hydrogen interstitial (H_i) in a-In-Ga-Zn-O with In:Ga:Zn = 2:1:3, 162-atom sample no. 6, Fermi level at the conduction band minimum, against ½H2 by DFT (r2SCAN) (remark: a learned potential made the glass; not checked against measurements) => site-minimum formation energy, charge +1 -1.51 eV, E_form at the most stable site (q = -1, hydride only for q = -1) 1.01 eV
oxygen vacancy (V_O) in amorphous indium gallium oxide with In:Ga = 1:1, 180-atom sample no. 1, Fermi level at the conduction band minimum, against ½O2 by HSE06 (relaxed in HSE06) (remark: a learned potential made the glass; not checked against measurements; corrected for the glass's own relaxation) => site-minimum formation energy, charge +2 1.76 eV
hydrogen interstitial (H_i) in a-In-Ga-Zn-O with In:Ga:Zn = 5:1:3, 168-atom sample no. 3, Fermi level at the conduction band minimum, against ½H2 by DFT (r2SCAN) (remark: a learned potential made the glass; not checked against measurements; the trap may ionise in a larger cell; includes a lasting rearrangement of the glass) => energy of formation at the most favourable site as a hydroxyl group with two neighbouring trapped electrons (charge -1) 0.74 eV
oxygen vacancy (V_O) in amorphous indium gallium zinc oxide with In:Ga:Zn = 1:1:4, 156-atom sample no. 1, Fermi level at the conduction band minimum, against ½O2 by HSE06 (relaxed in HSE06) (remark: a learned potential made the glass; not checked against measurements) => site-minimum formation energy, charge +2 2.24 eV, site-minimum formation energy, charge 0 2.28 eV